DFT results

We ran r2SCAN on Ge2AsS2 in C2/m, monoclinic and found that its density ρ is 3.79 g/cm3, its energy relative to competing phases is 204 meV atom⁻¹, its energy of cohesion is 3.38 eV atom⁻¹ and its density of states at the Fermi energy is 0.17 per eV per atom.
When Sr3Ga3Ge2NbO14 in P321, trigonal is calculated with r2SCAN, the high-frequency dielectric constant ε∞ (r2SCAN) is 3.45.
We ran optB86b-vdW on Pb3(BO3)2 in C2/m, monoclinic and found that its formation energy is -1.8 eV atom⁻¹.
We ran r2SCAN on Y5Co5Ga in Cmcm, orthorhombic and found that its net spin moment is 0.0 Bohr magnetons per atom.